ordered Hf0.5Zr0.5O2 (Pc), Sr(Hf)–H(i) pair, polar orthorhombic phase, Hf and Zr in alternate (001) planes, charge 0, spin 1/2, about C1 symmetry, nucleus: Sr with 8 O at 2.30 to 3.03 Å and 1 H at 2.81 Å, part of the defect, 2.32 Å from the atom with the most spin by HSE06 (remark: this charge is never the stable one) -> ⁸⁷Sr quadrupole coupling e²Qq/h -48.3 MHz, η_Q 0.81, spin-up minus spin-down electron count in the atom's Voronoi cell 0.022 electrons, s-projected spin magnetization within the atom's PAW sphere 0.008 electrons, PAW-sphere p spin population of the atom 0.013 electrons, integrated d spin density inside the atomic PAW sphere 0.014 electrons